Simulation summary

DFT (r2SCAN) gives TiMo$_3$ (R$\bar{3}$m) (+3% (11$\bar{2}$0) biaxial strain) a D(E) averaged from about 0.2 eV below to about 0.2 eV above E$_F$ of 0.777 states/eV per atom, a Fermi-surface average of v$_F$ of 5.393 10⁵ m/s, a strain energy of 26.52 meV/atom and a half-trace of the in-plane stress tensor (compression negative) of 8.737 GPa.

DFT-PBEsol predicts that Ti$_3$Ru (Pm$\bar{3}$n) has a D(E) averaged from about 0.2 eV below to about 0.2 eV above E$_F$ of 1.405 states/eV per atom.

DFT (LDA) gives Hf3C2 (P4/mbm) (on the lattice of Hf3B2) a D(E) averaged from about 0.2 eV below to about 0.2 eV above E$_F$ of 0.777 states/eV per atom.

N12-SX predicts that Pt$_7$In (Fm$\bar{3}$m) (remark: doubtful) has a D(E) averaged from about 0.2 eV below to about 0.2 eV above E$_F$ of 0.949 states/eV per atom.

DFT (LDA) predicts that CaMnAsH (P4/nmm) (at 5 GPa) has a D(E) averaged from about 0.2 eV below to about 0.2 eV above E$_F$ of 0.363 states/eV per atom, a spin polarization near the Fermi level of -24.15 %, a highest spin magnetic moment among all atomic sites of 1.573 μ_B, a magnetocrystalline anisotropy per atom (positive favours an easy axis over an easy plane) of 0.070 meV/atom, a MAE density (easy axis if positive) of 0.815 MJ/m³ and a m$_L$ (most magnetic element) of 0.042 μ_B.

hybrid DFT (HSE06) gives MoSn2S2Se4 (C2/m) a D(E) averaged from about 0.2 eV below to about 0.2 eV above E$_F$ of 0.033 states/eV per atom and a highest spin magnetic moment among all atomic sites of 1.792 μ_B.

hybrid DFT (HSE06) gives V$_2$Au (C2/m) (+1% (100) biaxial strain) a D(E) averaged from about 0.2 eV below to about 0.2 eV above E$_F$ of 0.615 states/eV per atom, a strain energy of 2.347 meV/atom and a half-trace of the in-plane stress tensor (compression negative) of 2.608 GPa.

DFT-PBEsol gives Ru$_3$RhCo$_6$ (P3m1) (+4.5% axial strain along [1$\bar{1}$00] at fixed cross-section) a D(E) averaged from about 0.2 eV below to about 0.2 eV above E$_F$ of 1.128 states/eV per atom, a spin polarization near the Fermi level of -11.64 %, a highest spin magnetic moment among all atomic sites of 1.730 μ_B, a strain energy of 39.91 meV/atom and a σ (uniaxial, tension positive) of 18.39 GPa.